Simulation summary

Q: What does r2SCAN+rVV10 shifted to the HSE06 gap give for CuIn$_{5}$Se$_{8}$ (P-42m, #111)?
A: The n$_{∞}$ is 2.74, the electronic dielectric constant is 7.51, the 589 nm refractive index is 2.97, the birefringence in the long-wavelength limit is 0.080, the Δn at 589 nm is 0.178 and the photon energy hν at the 1 per micron onset of direct absorption is 1.16 eV.

Task: estimate the r2SCAN+U shifted to the HSE06 gap result for HfVF$_{6}$ (Fm-3m, #225).
Answer: n$_{∞}$ 1.48, electronic dielectric constant 2.19, 589 nm refractive index 1.50, Abbe number 26, photon energy hν at the 1 per micron onset of direct absorption 4.25 eV and calculated absorption onset energy minus bandgap 0.31 eV

Task: estimate the r2SCAN shifted to the HSE06 gap result for KBaAsO$_{4}$ (Pnma, #62).
Answer: n$_{∞}$ 1.70, electronic dielectric constant 2.89, 589 nm refractive index 1.72, birefringence in the long-wavelength limit 0.015, Δn at 589 nm 0.015 and Abbe number 55

Task: estimate the r2SCAN+U shifted to the HSE06 gap result for TlUV$_{2}$O$_{8}$ (P-3m1, #164).
Answer: n$_{∞}$ 1.96, electronic dielectric constant 3.85, 589 nm refractive index 2.02, birefringence in the long-wavelength limit 0.079, Δn at 589 nm 0.076 and Abbe number 22

Q: What does r2SCAN+rVV10 shifted to the HSE06 gap give for CsZrSe$_{2}$F (P2$_{1}$/m, #11)?
A: The n$_{∞}$ is 2.34, the electronic dielectric constant is 5.47, the 589 nm refractive index is 2.74, the birefringence in the long-wavelength limit is 0.560, the Δn at 589 nm is 1.162 and the photon energy hν at the 1 per micron onset of direct absorption is 2.26 eV.

Task: estimate the r2SCAN shifted to the HSE06 gap result for RhSnF$_{6}$ (P-1, #2).
Answer: n$_{∞}$ 1.61, electronic dielectric constant 2.59, 589 nm refractive index 1.64, birefringence in the long-wavelength limit 0.054, Δn at 589 nm 0.079 and Abbe number 17

Q: What does r2SCAN+rVV10 shifted to the HSE06 gap give for NpH$_{2}$Br$_{8}$ (C2/m, #12)?
A: The n$_{∞}$ is 2.23, the electronic dielectric constant is 4.99, the 589 nm refractive index is 2.79, the birefringence in the long-wavelength limit is 0.056, the Δn at 589 nm is 1.200 and the photon energy hν at the 1 per micron onset of direct absorption is 1.81 eV.

Q: What does r2SCAN+rVV10 shifted to the HSE06 gap give for H2SO4 (C2/c)?
A: The n$_{∞}$ is 1.54, the electronic dielectric constant is 2.36, the 589 nm refractive index is 1.55, the birefringence in the long-wavelength limit is 0.105, the Δn at 589 nm is 0.108 and the Abbe number is 91.

Q: What does r2SCAN+rVV10 shifted to the HSE06 gap give for ordered Rb$_{0.5}$K$_{0.5}$PbCl$_{3}$ (Amm2, #38)?
A: The n$_{∞}$ is 1.87, the electronic dielectric constant is 3.51, the 589 nm refractive index is 1.95, the birefringence in the long-wavelength limit is 0.039, the Δn at 589 nm is 0.057 and the Abbe number is 15.

Q: What does r2SCAN+U shifted to the HSE06 gap give for trigonal TbFe3(BO3)4 (P3_121, no. 152)?
A: The n$_{∞}$ is 1.93, the electronic dielectric constant is 3.71, the 589 nm refractive index is 1.98, the birefringence in the long-wavelength limit is 0.079, the Δn at 589 nm is 0.088 and the Abbe number is 22.

Task: estimate the r2SCAN+rVV10 shifted to the HSE06 gap result for CuPaSn$_{2}$S$_{5}$ (Cmc2$_{1}$, #36).
Answer: n$_{∞}$ 3.03, electronic dielectric constant 9.21, 589 nm refractive index 3.61, birefringence in the long-wavelength limit 0.232, Δn at 589 nm 0.373 and photon energy hν at the 1 per micron onset of direct absorption 1.64 eV

Task: estimate the r2SCAN+rVV10 shifted to the HSE06 gap result for BaH$_{2}$S$_{8}$ (P-1, #2).
Answer: n$_{∞}$ 2.22, electronic dielectric constant 4.91, 589 nm refractive index 2.33, birefringence in the long-wavelength limit 0.392, Δn at 589 nm 0.482 and Abbe number 13

Task: estimate the r2SCAN+rVV10 shifted to the HSE06 gap result for ordered Mg$_{0.25}$Hg$_{0.75}$Te (P-43m, #215).
Answer: n$_{∞}$ 3.11, electronic dielectric constant 9.69, 589 nm refractive index 3.58, photon energy hν at the 1 per micron onset of direct absorption 0.80 eV, calculated absorption onset energy minus bandgap 0.03 eV and photon energy hν at the 10 per micron onset of direct absorption 2.10 eV

Q: What does r2SCAN+U shifted to the HSE06 gap give for NiV2O6 (Amm2)?
A: The n$_{∞}$ is 2.04, the electronic dielectric constant is 4.15, the 589 nm refractive index is 2.12, the birefringence in the long-wavelength limit is 0.134, the Δn at 589 nm is 0.132 and the Abbe number is 17.

Q: What does r2SCAN+rVV10 shifted to the HSE06 gap give for C$_{2}$H$_{5}$N$_{4}$Cl (P2$_{1}$, #4)?
A: The n$_{∞}$ is 1.67, the electronic dielectric constant is 2.80, the 589 nm refractive index is 1.70, the birefringence in the long-wavelength limit is 0.196, the Δn at 589 nm is 0.211 and the Abbe number is 36.

Task: estimate the r2SCAN+rVV10 shifted to the HSE06 gap result for C32H20Cu2Mo4N4O17 (P-1).
Answer: n$_{∞}$ 1.96, electronic dielectric constant 3.83, 589 nm refractive index 2.02, birefringence in the long-wavelength limit 0.380, Δn at 589 nm 0.426 and Abbe number 19